DFT results

## wurtzite aluminium nitride, native nitrogen interstitial (N<sub>i</sub>), charge -3, atom: Al with 5 N at 1.85 to 2.05 Å, 2.0 Å from the defect
PBEsol ΔSCF on r2SCAN geometries results
remark: such values missed their lab check, which had only other elements
core-level Al 2p binding-energy shift (relative to the perfect crystal): -1.88 eV

## Al<sub>2</sub>O<sub>3</sub> on InGaZn<sub>4</sub>O<sub>7</sub> (both amorphous), Al atom (bonded to 5 O at 1.83 to 1.94 Å; 3.7 Å from the defect's centre; 3.6 Å into the amorphous Al2O3 from the interface) at an O vacancy with added 2 H (charge +2; 0.1 Å into the amorphous Al2O3 from the interface) in a stack
PBEsol ΔSCF on HSE06 geometries results
remark: atoms' shifts narrowly missed their lab check; one small model of the interface; includes a wider rearrangement of the stack; atoms move off their sites; the frozen core made Al's shifts 12% off in test molecules
core-level Al 2p binding-energy shift (relative to the same atom without the defect): 1.29 eV
initial-state part of the Al 2p shift (relative to the same atom without the defect): 1.19 eV
final-state (screening) part of the Al 2p shift (relative to the same atom without the defect): 0.10 eV

## α-aluminium oxide, rhodium in an interstitial position (Rh<sub>i</sub>), charge -1, atom: Al with 5 O at 1.77 to 2.13 Å and 1 Rh at 2.20 Å, 2.1 Å from the defect
HSE06 ΔSCF on r2SCAN geometries results
remark: such values missed their lab check, which had only other elements
core-level Al 2p binding-energy shift (relative to the perfect crystal): -1.29 eV

## ZrO<sub>2</sub> on Al<sub>2</sub>O<sub>3</sub> (both amorphous), Al atom (bonded to 4 O at 1.71 to 1.85 Å; 2.7 Å from the defect's centre; 4.4 Å into the amorphous Al2O3 from the interface) at an O vacancy (charge +2; 5.2 Å into the amorphous Al2O3 from the interface) in a stack
PBEsol ΔSCF on HSE06 geometries results
remark: atoms' shifts narrowly missed their lab check; one small model of the interface; includes a wider rearrangement of the stack; the frozen core made Al's shifts 12% off in test molecules
core-level Al 2p binding-energy shift (relative to the same atom without the defect): 1.27 eV
initial-state part of the Al 2p shift (relative to the same atom without the defect): 1.31 eV
final-state (screening) part of the Al 2p shift (relative to the same atom without the defect): -0.04 eV